Calculated properties

Within LAK ΔSCF on r2SCAN geometries, an In atom (neighbours O at 2.07, 2.10, 2.18, 2.24 and 2.26 Å; nearest metal Ga at 3.08 Å; 3.68 Å from the defect) at interstitial H (charge +1; as a hydroxyl; nearest metals Ga at 2.3 Å, Ga at 2.5 Å, In at 2.7 Å, In at 3.1 Å and In at 3.3 Å) in amorphous In-Ga oxide (In:Ga = 2:1) (remark: not checked against measurements; a learned potential made the glass; includes a lasting rearrangement of the glass; without the cell's charged background, about 0.2 eV higher per unit of positive charge) is found to have an In 3d XPS binding energy shift vs. the mean over In atoms in the defect-free film of 0.44 eV.